Calculated properties

crystal & system & theory & remark & isotropic ¹¹B hyperfine coupling a [MHz] & axial ¹¹B hyperfine coupling b (A∥ = a + 2b) [MHz] \\
\hline
c-BN & Cu substitutional on B, charge -1, spin 1/2, about Cs symmetry, nucleus: B with 4 N at 1.51 to 1.59 Å, 2.58 Å from the atom with the most spin, mean of 2 alike, the lower in isotropic coupling's size of 2 such & HSE06 & in a test radical the isotropic part was over 25% off the all-electron value & -2.94 & 1.00 \\